Si2H6 on fluorinated anatase TiO2(101) (5.2 terminal and 5.2 bridging F per nm²), coverage 0.86 per nm², reacted: split into 2 × SiH3 (on F), 1 Si-Si bond opened; rev-vdW-DF2//r2SCAN+rVV10 (remark: not checked against measurements; electrons probably enter the slab's conduction band, so it's sensitive to the cell and method; other products may be lower); reactive adsorption energy from the gas (negative if exothermic) -1.62 eV
MoCl5 adsorbed on the clean Ti(0001) surface, coverage 0.84 per nm², reacted: split into MoCl2 (on Ti) and 3 × Cl (on Ti), 3 Mo-Cl bonds opened; vdW-DF2 (remark: the same calculation in r2SCAN+rVV10 missed its lab check; other products may be lower); reactive adsorption energy from the gas (negative if exothermic) -10.41 eV
MoF6 adsorbed on the clean Al(111) surface, coverage 0.91 per nm², reacted: split into MoF4 (on Al) and 2 × F (on Al), 2 Mo-F bonds opened; rev-vdW-DF2 (remark: the same calculation in r2SCAN+rVV10 missed its lab check; other products may be lower); reactive adsorption energy from the gas (negative if exothermic) -3.92 eV
Ti(OiPr)4 adsorbed on Ge(100)-(2×1), with one OH and one H on each dimer, and every OH on the same side of the row, coverage 0.39 per nm², reacted: TiC12H29O5 (with OH from the surface, on Ge); ωB97M-V//r2SCAN+rVV10 (remark: not checked against measurements; other products may be lower); reactive adsorption energy from the gas (negative if exothermic) -1.45 eV
SiH(NMe2)3 adsorbed on fluorinated rutile SnO2(110), with 4.7 terminal F and 4.7 bridging F per nm², coverage 0.78 per nm², reacted: its Si on 1 F, rearranged, and in the adsorbate 1 Si-H bond opened and 1 N-H bond formed; rev-vdW-DF2//r2SCAN+rVV10 (remark: not checked against measurements; electrons probably enter the slab's conduction band, so it's sensitive to the cell and method; depends on the slab's thickness; other products may be lower); reactive adsorption energy from the gas (negative if exothermic) -3.98 eV
CoCp2 adsorbed on bare Ta(110), coverage 0.81 per nm², reacted: split into CoC10H9 (on Ta) and H (on Ta), 3 Co-C and 2 C-H bonds opened and 1 Co-H bond formed; r2SCAN+rVV10 (remark: this method missed its lab check; other products may be lower); reactive adsorption energy from the gas (negative if exothermic) -5.83 eV
CF2 on GaN(10-10) with every top Ga capped by one OH and every top N capped by one H, coverage 1.01 per nm², reacted: CHOF2 (with OH from the surface, on Ga); ωB97M-V//r2SCAN+rVV10 (remark: not checked against measurements; other products may be lower); reactive adsorption energy from the gas (negative if exothermic) -2.00 eV
SiF4 on the clean TiN(111) surface, Ti-terminated, coverage 1.08 per nm², reacted: split into SiF3 (on Ti) and F (on Ti), 1 Si-F bond opened; r2SCAN+rVV10 (remark: this method missed its lab check; the slab's magnetism is unchecked; the slab's magnetism is probably much exaggerated; other products may be lower); reactive adsorption energy from the gas (negative if exothermic) -3.04 eV
AlEt3 adsorbed on Si(100)-(2×1), with one F on each dimer atom, coverage 0.85 per nm², reacted: split into AlC4H10F (with F from the surface, on F) and C2H5 (on Si), 1 Al-C bond opened; rev-vdW-DF2//r2SCAN+rVV10 (remark: not checked against measurements; counts from the monomer, though the vapour can be largely dimers; other products may be lower); reactive adsorption energy from the gas (negative if exothermic) -2.29 eV
GeCl4/m-ZrO2(-111) (clean surface), coverage 0.75 per nm², reacted: split into GeCl3 (on O and Zr) and Cl (on Zr), 1 Ge-Cl bond opened; RPBE-D3//r2SCAN+rVV10 (remark: not checked against measurements; other products may be lower); reactive adsorption energy from the gas (negative if exothermic) -1.73 eV
SiH2I2 adsorbed on the clean Pd(111) surface, coverage 0.95 per nm², reacted: split into SiH (on Pd), H (on Pd) and 2 × I (on Pd), 1 Si-H and 2 I-Si bonds opened; rev-vdW-DF2 (remark: the same calculation in r2SCAN+rVV10 missed its lab check); reactive adsorption energy from the gas (negative if exothermic) -4.91 eV
hexafluoroacetylacetone (enol) adsorbed on bare monoclinic HfO2(001), coverage 0.95 per nm², reacted: split into C5HO2F6 (on Hf and O) and H (on O), 1 O-H bond opened; rev-vdW-DF2//r2SCAN+rVV10 (remark: not checked against measurements; the surface is metastable, as it has a lower form; other products may be lower); reactive adsorption energy from the gas (negative if exothermic) -3.53 eV
InMe3 adsorbed on fluorinated rutile GeO2(110), with 5.6 terminal F and 5.6 bridging F per nm², coverage 0.93 per nm², reacted: split into InC2H6 (on F) and CH3F (with F from the surface, unbound), 1 In-C bond opened; RPBE-D3//r2SCAN+rVV10 (remark: not checked against measurements; depends on the slab's thickness; other products may be lower); reactive adsorption energy from the gas (negative if exothermic) -2.06 eV
SiH2Cl2 on AlN(0001) where there are three F to every four outermost Al atoms, coverage 1.00 per nm², reacted: split into SiH2Cl (on Al and F) and Cl (on Al), 1 Si-Cl bond opened; r2SCAN+rVV10 (remark: not checked against measurements; the slab has an unscreened polarization field; other products may be lower); reactive adsorption energy from the gas (negative if exothermic) -2.06 eV
F2 adsorbed on the hydroxylated (010) surface of β-Ga2O3 bearing 5.8 terminal OH/nm² and 5.8 bridging OH/nm², coverage 0.73 per nm², reacted: split into OHF (with OH from the surface, unbound) and F (on Ga), 1 F-F bond opened; r2SCAN+rVV10 (remark: not checked against measurements; other products may be lower); reactive adsorption energy from the gas (negative if exothermic) -2.46 eV
SF6 on unpassivated In0.5Ga0.5As(110), coverage 0.69 per nm², reacted: split into SF3 (unbound), F (on In), F (on As) and F (on Ga), 3 S-F bonds opened; r2SCAN+rVV10 (remark: this method missed its lab check; the alloy is an ordered stand-in; other products may be lower); reactive adsorption energy from the gas (negative if exothermic) -2.39 eV
ZrCp(NMe2)3 adsorbed on α-cristobalite SiO2(101) with 4.9 F per nm², coverage 0.61 per nm², reacted: split into ZrC9H17N2F (with F from the surface, unbound) and C2H6N (on Si), 1 Zr-N bond opened; ωB97M-V//r2SCAN+rVV10 (remark: not checked against measurements; other products may be lower); reactive adsorption energy from the gas (negative if exothermic) -1.51 eV
H2O2 adsorbed on the clean La2O3(0001) surface of the hexagonal phase, coverage 0.83 per nm², reacted: split into 2 × OH (on La), 1 O-O bond opened; rev-vdW-DF2//r2SCAN+rVV10 (remark: other products may be lower); reactive adsorption energy from the gas (negative if exothermic) -1.62 eV
acetic acid adsorbed on bare β-Si3N4(10-10), coverage 0.76 per nm², reacted: split into C2H3O2 (on Si) and H (on N), 1 O-H bond opened; rev-vdW-DF2//r2SCAN+rVV10 (remark: not checked against measurements; other products may be lower); reactive adsorption energy from the gas (negative if exothermic) -5.29 eV
SiMe3(NMe2) adsorbed on bare diamond(100), with symmetric dimers (2×1), coverage 0.99 per nm², reacted: split into SiC4H12N (on C) and CH3 (on C), 1 Si-C bond opened; ωB97M-V//r2SCAN+rVV10 (remark: the same calculation in r2SCAN+rVV10 missed its lab check; other products may be lower); reactive adsorption energy from the gas (negative if exothermic) -3.73 eV
EtSH adsorbed on GaAs(110), with one OH on each top Ga and one H on each top As, coverage 0.74 per nm², reacted: split into C2H5S (on Ga) and H (on O), 1 S-H bond opened; r2SCAN+rVV10 (remark: not checked against measurements; the surface is metastable, as it has a lower form; other products may be lower); reactive adsorption energy from the gas (negative if exothermic) -0.72 eV
NF3/wz-ZnO(10-10) (clean), coverage 0.75 per nm², reacted: split into NF (on O) and 2 × F (on Zn), 2 F-N bonds opened; rev-vdW-DF2//r2SCAN+rVV10 (remark: not checked against measurements; other products may be lower); reactive adsorption energy from the gas (negative if exothermic) -2.76 eV
EtOH adsorbed on bare amorphous Al2O3, coverage 0.90 per nm², reacted: split into C2H5O (on Al) and H (on O), 1 O-H bond opened; rev-vdW-DF2//r2SCAN+rVV10 (remark: not checked against measurements; one small patch, and a learned potential made the glass; other products may be lower); reactive adsorption energy from the gas (negative if exothermic) -2.10 eV
acetic acid adsorbed on bare tetragonal SrTiO3(001), TiO2-ended, coverage 0.83 per nm², reacted: split into C2H3O2 (on Ti) and H (on O), 1 O-H bond opened; rev-vdW-DF2//r2SCAN+rVV10 (remark: the real surface's reconstruction is left out; other products may be lower); reactive adsorption energy from the gas (negative if exothermic) -2.08 eV